Computed values

According to HSE06, tetragonal (P42/nmc) ZrO2 with Bi on 6.25% of the cation sites and compensating vacancies on 1.56% of the O sites (stress-free, one quasi-random Zr30Bi2O63 cell) (remark: not checked against measurements; the tetragonal cell is distorted, and is tetragonal only on average) has a theoretical electronic band gap (counting any defect levels) of 4.58 eV.
At the rev-vdW-DF2 level, SiClF$_3$* -> SiClF$_2$* + F* on RhSi(011) with the MnP structure, Si-terminated, in the b < a < c setting (remark: not checked against measurements) shows a ΔE of reaction with adsorbates at infinite separation of -1.14 eV.
At the r2SCAN on HSE06 geometries level, the B$_\text{C}$–F$_\text{C}$ pair in 4H-SiC (4H polytype, charge +1, spin 1/2, on the quasi-cubic site of C and the quasi-cubic site of C, about C1 symmetry, nucleus: Si with 3 C at 1.89 to 1.90 Å and 1 B at 1.96 Å, 6.32 Å from the atom with the most spin) (remark: this charge is never the stable one; the isotropic part lacks core polarization) shows a Fermi-contact hyperfine coupling a for silicon-29 of -26.6 MHz and an axial spin-dipolar term b of the ²⁹Si A-tensor (A∥ = a$_{iso}$ + 2b) of -1.73 MHz.
According to transition-state theory on rev-vdW-DF2//r2SCAN+rVV10, 1-octanethiol adsorbed on amorphous SiO2 with 4.1 OH per nm² (2.90 nm² cell, gas at 10 Pa) (remark: not checked against measurements; one patch of a glass that a learned potential made; the slab has a lower form) has a common logarithm of the fraction of sites occupied by the intact molecule at equilibrium at 250 °C, disregarding reactions of -5.6.
At the r2SCAN level, an O atom (bonded to 1 Ga and 2 Zn; 3.21 Å from the defect) at an O vacancy holding two H (charge +2; as one H on metal and a hydroxyl; the missing O was bonded to 1 In, 1 Ga and 1 Zn; nearest metals Ga at 1.8 Å, In at 2.4 Å, Zn at 2.5 Å, Zn at 3.0 Å and Ga at 3.6 Å) in InGaZnO$_4$ with an amorphous structure (remark: such values missed their lab check; a learned potential made the glass) shows a ¹⁷O NMR quadrupolar coupling parameter C_Q of 4.27 MHz and an asymmetry η$_Q$ of the quadrupole coupling tensor of 0.66.
According to r2SCAN+rVV10, the reaction SiHCl* → Si* + HCl(g) (elimination from an adsorbed fragment; the group's Cl leaves with one of its own H atoms) bridging neighbouring atoms of two dimers in one row (Si and Si) on clean Si(001)-(2×1) apart from the reaction site (periodic surface cell, 2.36 nm²) (remark: the saddle covers only part of the step) has a d(Cl–H) at the TS (bond formed) of 2.79 angstrom, a d(Si–Cl) at the TS (bond cleaved) of 2.65 angstrom, a d(Si–H) at the TS (bond cleaved) of 1.49 angstrom and a lower bound on the TS imaginary frequency of 178 cm^-1.
At the LAK on r2SCAN geometries level, a Ga atom (bonded to 4 O; 3.65 Å from the defect) at an O vacancy (charge +2; the missing O was bonded to 1 Ga and 2 Zn; nearest metals Zn at 2.1 Å, Ga at 2.5 Å, Zn at 2.5 Å, Ga at 2.6 Å and Ga at 3.7 Å) in amorphous gallium zinc oxide with an atomic Ga:Zn ratio of 1:2 (remark: such values missed their lab check; a learned potential made the glass) shows a ⁷¹Ga NMR quadrupolar coupling parameter C_Q of 13.5 MHz.
According to rev-vdW-DF2, I_Rh in Rh(100) (site depth 3.7 Å) has a Δz of I from the topmost clean-surface atoms (positive outward) of -3.67 angstrom, an off-center displacement of I of 0.07 angstrom, a distance between I and the closest Rh atom of 2.75 angstrom, an atoms-in-molecules (AIM) charge of iodine of 0.32 e and a maximum host-atom displacement of 0.13 angstrom.
At the LAK on r2SCAN geometries level, an O atom (bonded to 2 Ga and 1 Zn; 3.00 Å from the defect) at an O vacancy holding one H (charge +1; as H on metal; the missing O was bonded to 2 Ga and 2 Zn; nearest metals Zn at 1.8 Å, Zn at 2.0 Å, Ga at 2.5 Å, Zn at 3.0 Å and Ga at 3.0 Å) in amorphous gallium zinc oxide with an atomic Ga:Zn ratio of 1:1 (remark: such values missed their lab check; a learned potential made the glass) shows a ¹⁷O NMR quadrupolar coupling parameter C_Q of 4.40 MHz.
According to ωB97X-D3(BJ), gaseous YCl3(NHMe2)⁺ (doublet, in loosely held pieces, cation of: trichloro(dimethylamine)yttrium) has an E$_{ZPE}$ of 2.589 eV.
At the r2SCAN level, N_O in amorphous Ga-Zn oxide (Ga:Zn = 2:1) (defect charge 0, three N–Ga bonds of 1.88, 1.89 and 1.92 Å) (remark: a learned potential made the glass) shows a Bader charge q$_{Bader}$ of that N of -1.17 e.
At the transition-state theory on rev-vdW-DF2//r2SCAN+rVV10 level, the reaction Ru(EtCp)2 → Ru(EtCp)* + EtCp* (Ru(EtCp)2 = bis(ethylcyclopentadienyl)ruthenium) at a full inhibitor layer of 3-hexyne (bound by hexyne → C6H9* + ½ H2; 3.4 per nm²) on clean cobalt (0001) surface (supercell area 1.47 nm², p$_{gas}$ = 10 Pa) (remark: not checked against measurements; a surface atom is drawn up, over an unknown barrier; from a constrained structure, not a true saddle; the final products' energy is unknown; with estimated vibrations) shows a lg(r$_{net}$ / s⁻¹) per site, competing pathways excluded, T = 150 °C of -65.4, a lg(r$_{net}$ / s⁻¹) per site, competing pathways excluded, T = 250 °C of -53.1 and a lg(r$_{net}$ / s⁻¹) per site, competing pathways excluded, T = 350 °C of -44.8.
At the ωB97X-D3(BJ) level, gaseous SiF2I2⁻ (doublet, anion of: difluorodiiodosilane) shows a Si(center)–F(ligand) distance of 1.620 angstrom, a Si(center)–I(ligand) distance of 2.659 angstrom, a bond angle ∠(F–Si–F) of 103 deg, an angle subtended at Si by F and I of 98 deg and a bond angle ∠(I–Si–I) of 154 deg.
At the transition-state theory on ωB97M-V//PBE0-D3(BJ) level, the gas-phase reaction Se(NHtBu)2 → Se(NH2)(NHtBu) + Me2C=CH2 (remark: not checked against measurements) shows a lg(k∞/s⁻¹) at T = 200 °C of -18.6, a lg(k∞/s⁻¹) at T = 300 °C of -12.9 and a lg(k∞/s⁻¹) at T = 400 °C of -8.9.
At the transition-state theory on r2SCAN+rVV10 (no better than guessing on published processes) level, the initial uptake of RuO4 after the inhibitor (dimethylamino)trimethylsilane (100 Pa; a layer with a one-molecule gap in each cell wherever it stays) on bare TiN(100) versus amorphous SiO$_2$ with 4.1 OH per nm² (P$_{prec}$ = 10 Pa) (remark: this method missed its lab check on sticking probabilities; first steps on ideal surfaces, not a film's selectivity; one patch of a glass that a learned potential made; the slab has a lower form; this approach missed its lab check on selectivity; uptake on SiO2 may be too high; uptake on TiN(100) may be too high) shows a decimal log of the ratio of uptake rates on TiN(100) and on SiO$_2$ at 150 °C of 13.8 and a decimal log of the ratio of uptake rates on TiN(100) and on SiO$_2$ at 250 °C of 11.9.
According to harmonic transition-state theory on rev-vdW-DF2, splitting of cyclo[CH(SiCl)CHCHCHCH]* into cyclopentadienyl* and SiCl* on CsCl-type RuSi(110) with mixed Ru/Si termination (remark: this method missed its lab check on barriers) has a log10(k$_1$/s⁻¹), forward step, T = 200 °C of 5.1, a log10(k$_1$/s⁻¹), forward step, T = 300 °C of 6.5, a log10(k$_1$/s⁻¹), forward step, T = 400 °C of 7.5 and a log10 of the reverse rate constant in s⁻¹ at 300 °C, per site at unit coverages of 10.0.